First-principles data

ωB97X-D3(BJ) predicts that gaseous tBuCl⁻ (doublet, in loosely held pieces, anion of: tert-butyl chloride) has a ZPVE of 3.212 eV. PBE0-D3(BJ)//ωB97X-D3(BJ) predicts that the gas-phase ion-pair formation e⁻ + Hf(NMe2)(OH)3 → Hf(OH)3⁺ + NMe2⁻ + e⁻ (remark: not checked against measurements) has a minimum energy thermochemically required for the reaction at 0 K of 9.83 eV. DFT (r2SCAN) predicts that the asymmetric 86° grain boundary (8 -9 1 5)/(4 -3 -1 -15) in hcp Ru has an area-normalised excess volume of 0.33 angstrom and a closest Ru-Ru approach of 2.38 angstrom. binary-encounter-Bethe (BEB) theory on Hartree-Fock orbitals with an ωB97M-V threshold predicts that gaseous Zr(SiCl3)Cl3 (name: trichloro(trichlorosilyl)zirconium) (remark: not checked against measurements; Hartree-Fock's electronic state may differ from DFT's) has an electron-impact ionisation rate coefficient for Maxwellian electrons at kT = 2 eV of 3.5e-16 m³/s, an electron-impact ionisation rate coefficient for Maxwellian electrons at kT = 3 eV of 3.5e-15 m³/s, an electron-impact ionisation rate coefficient for Maxwellian electrons at kT = 5 eV of 2.7e-14 m³/s and an electron-impact ionisation rate coefficient for Maxwellian electrons at kT = 10 eV of 1.6e-13 m³/s.